r2SCAN+rVV10 predicts that PbThCl6 (space group P-31c) has a net magnetic moment μ of 0.00 μB/atom.
r²SCAN gives PdAl2F8 (space group C2/m) a net magnetic moment μ of 0.00 μB/atom.
r²SCAN predicts that Re3Ir11Al16 (space group Cmmm) has a net magnetic moment μ of 0.00 μB/atom.
r2SCAN+rVV10 predicts that LiHgZn2AlS5 (space group P1) has a net magnetic moment μ of 0.00 μB/atom.